Calculated properties

Q: What does r²SCAN give for Ti substituting for Al at the (211) twin boundary in θ-CuAl2 (substituting on the most open Al site, one solute atom per 0.74 nm²) (remark: not checked against measurements)?
A: The energy of the segregated solute minus that of the solute on a substitutional site in bulk CuAl2 is 0.00 eV.